First-principles data

| Formula | Symmetry | System | Theory | Shortest Ba–P bond length, q = +1 [angstrom] | off-center displacement of Ba (charge state +1) [angstrom] | Shortest Ba–P bond length, q = 0 [angstrom] | off-center displacement of Ba (charge state 0) [angstrom] | Shortest Ba–P bond length, q = -1 [angstrom] | off-center displacement of Ba (charge state -1) [angstrom] |
|---|---|---|---|---|---|---|---|---|---|
| cubic InAl3P4 | P-43m, no. 215 | substitutional Ba impurity at the In site, ordered phase of the alloy | r2SCAN | 2.89 | 0.82 | 2.85 | 0.65 | 2.90 | 0.12 |